| formula | symmetry | case | method | remark | result | observed |
|---|---|---|---|---|---|---|
| Cu | No. 225 | -2% uniaxial strain along [001] | r2SCAN | - | electronic density of states near the Fermi level (within about 0.2 eV) 0.285 states/eV per atom; mean magnitude of the group velocity on the Fermi surface 11.41 10⁵ m/s; ħω_p (directional average) 9.281 eV; ωp (basal plane) 9.293 eV; c-axis unscreened plasma energy 9.257 eV; ⟨ρλ⟩ (orientational average) 6.554 10⁻¹⁶ Ω m² | unstrained Cu (Fm-3m): plasma energy 9.3 eV (bulk), plasma energy 8.9 eV, plasma energy 9 eV (approximate, Drude plasma energy) |
| PbGe4O9 | C2 | - | PBEsol | without LO-TO splitting | top zone-centre optical mode 876 cm⁻¹ | - |
| MgInAlTe4 | I-4 | - | HISS+SOC | - | volume per atom 34 Å³ per atom | - |
| Li2SSeTe2Tl2 | No. 5 | - | LDA | doubtful: it includes the strain energy of another functional's geometry | mixing energy relative to Li2Tl2STe3 and Li2Tl2SSe3 in the C2 structure 3.427 meV/atom | - |
| beryllium mercury sulfide BeHgS2 | No. 115 | - | PBEsol | - | volume per atom 19 Å³ per atom | - |
| CdS3Si | No. 148 | - | optPBE-vdW | - | formation energy from the elements -0.6 eV atom⁻¹ | - |
| Ge2LaMn2N | No. 65 | - | HSE03 | - | volume per atom 17 Å³ per atom | - |
| ZnSbP | P1 | - | MACE-MPA-0 (machine-learned potential) | - | frequency of the highest optical mode at Γ in the computed cell 326.8 cm⁻¹ | - |
| barium osmium bismuth oxide Ba2OsBiO6 | No. 148 | at 1.5 GPa | AM05 | not the ground state | net spin moment 0.3 μB per atom | - |
| As3ScSe6 | No. 160 | - | HSE06+D3(BJ) | - | calculated band-gap energy 1.0 eV | - |
| chromium hafnium arsenide CrHfAs2 | No. 164 | - | HSE06 | - | volume per atom 19 Å³ per atom | - |
| cesium magnesium beryllium fluoride CsMgBeF5 | No. 1 | - | DD-RSH-CAM | - | calculated smallest valence-to-conduction band gap at the same k-point 13.25 eV | - |